DFT results

InGa2As3 (C2221); r²SCAN (remark: without LO-TO splitting); highest phonon wavenumber at q = 0 (without LO–TO splitting) 260 1/cm
IrSc₂Zn (No. 225); HISS; computed E_gap 0.0 eV
Se₆Sn₂Zr (No. 12); LDA; density of states within about 0.2 eV of the Fermi energy 0.154 states/eV per atom
AgCa₂Pd₃ (No. 166); WC; computed E_gap 0.0 eV
MgZn3Se4 (P3m1); LDA; hole effective mass mh* harmonically averaged over directions 0.274 mₑ
AuCoTe₂ (No. 194); HSE06; min. optical phonon freq. at Γ (imag. as negative) 19.05 1/cm
PdSnTi₆ (No. 200); r²SCAN; formation enthalpy -0.3 eV/atom
Sc6In3P2N (C2/m); r2SCAN+D3(BJ); formation enthalpy -1.2 eV/atom